Q: What does RPBE on r²SCAN geometries give for Ti(i) diffusion in IrSi (Pnma) (short axis b, intermediate axis a, long axis c) (remark: not checked against measurements)?
A: The migration barrier E_m (∥ [010]) is 1.26 eV, the migration energy in the (100) plane is 1.26 eV, the migration energy for three-dimensional diffusion is 1.72 eV, the dissolution energy of Ti at the rate-limiting saddle point (reference: bulk titanium) is 2.18 eV, the energy cost of the true interstitial over the most stable form, where it replaces a host atom on its site is 0.45 eV and the migration barrier for purely interstitial diffusion, without occupying a host lattice site is 0.81 eV.

Q: What does PBEsol on r²SCAN geometries give for Ge(i) diffusion in HfN (Fm-3m) (remark: not checked against measurements)?
A: The migration energy for three-dimensional diffusion is 3.35 eV and the dissolution energy of Ge at the rate-limiting saddle point (reference: bulk germanium) is 12.03 eV.

Q: What does GGA-PBEsol give for Br(i) diffusion in rhombohedral LaAlO3 (R-3c) (path: the lowest for long-range travel, charge -1) (remark: an unconfirmed saddle; not checked against measurements)?
A: The migration energy is 1.21 eV.

Task: estimate the optB86b-vdW on r²SCAN geometries result for silver diffusing by the vacancy mechanism in Ti3SiC2 (P6_3/mmc) (substitutional on the Si site, paired with V_Si) (remark: not checked against measurements; activation energies built on it missed their lab check).
Answer: migration energy in the (001) plane 0.68 eV and highest saddle-point energy for solute jumps, relative to the most stable solute–vacancy pair 0.43 eV

Task: estimate the RPBE on r²SCAN geometries result for lanthanum diffusing by the vacancy mechanism in Mo3Al (Pm-3n) (substitutional on the Mo site, paired with V_Mo) (remark: not checked against measurements; activation energies built on it missed their lab check).
Answer: migration barrier E_m (∥ [010]) 4.93 eV, upper bound on the 3D migration barrier 5.21 eV and highest saddle-point energy for solute jumps, relative to the most stable solute–vacancy pair 4.93 eV

Q: What does PBEsol on r²SCAN geometries give for W migration by the vacancy mechanism in IrAl (Pm-3m) (on Ir's site, paired with a vacancy of Ir) (remark: not checked against measurements; a structure wasn't relaxed in its final electronic state; an upper bound; activation energies built on it missed their lab check)?
A: The migration energy for three-dimensional diffusion is 4.80 eV and the highest saddle-point energy for solute jumps, relative to the most stable solute–vacancy pair is 4.30 eV.

Q: What does r²SCAN give for In(i) diffusion in Ni3Si (Pm-3m) (remark: not checked against measurements; a lower, disordered structure isn't counted)?
A: The migration energy for three-dimensional diffusion is 2.11 eV and the dissolution energy of In at the rate-limiting saddle point (reference: bulk indium) is 7.31 eV.

Task: estimate the PBEsol on r²SCAN geometries result for antimony diffusing by the vacancy mechanism in NbN (P-6m2) (substitutional on the Nb site, paired with V_Nb) (remark: not checked against measurements; activation energies built on it missed their lab check).
Answer: migration energy in the (001) plane 3.05 eV, upper bound on the 3D migration barrier 3.47 eV and highest saddle-point energy for solute jumps, relative to the most stable solute–vacancy pair 1.53 eV